Calculated properties

When ordered Hf0.5Zr0.5O2 (space group P-4m2) is calculated with r²SCAN, the lattice constant a is 3.582 Å, the lattice constant c is 5.200 Å, the density is 8.306 g/cm³, the mean distance to the nearest neighbour is 2.064 Å, the shortest distance from Zr to its first shell of neighbours is 2.070 Å and the longest distance from Zr to its first shell of neighbours is 2.070 Å. When K2SeCl4 (space group I4/mmm) (on the lattice of K2TeCl4) is calculated with r²SCAN, the lowest optical phonon at the zone centre (negative if imaginary) is 55.33 cm⁻¹.